Computed values

SnTaNbS4O2 (space group Cm) by r2SCAN (remark: doubtful: the cell and its end members may not have kept one structure) → enthalpy of mixing ΔH_mix from the Cm end members SnTaNbO6 and SnTaNbS6 -53.18 meV/atom